DFT results

With PET-OMat-S (machine-learned potential), we obtain for neutral interstitial N (Nᵢ) in B2 AlIr (space group Pm-3m, #221) (32-atom cell, Ir-rich growth conditions) a formation enthalpy of 3.3 eV. Calculations on a tetragonal copper scandium selenide CuScSe₂(110) slab (space group I-42d, #122) (film thickness 4.0 Å) with GGA-PBEsol yield a mean nearest-neighbor separation of 2.420 Å, a distance between the top and bottom atomic planes of the slab of 2.065 Å and a shortest interatomic distance d_min of 2.384 Å.